DFT results

We ran r2SCAN+rVV10, at 0 K, by one route on AgZn2InTe4 in No. 121 and found that its spontaneous polarization is 0 μC/cm2.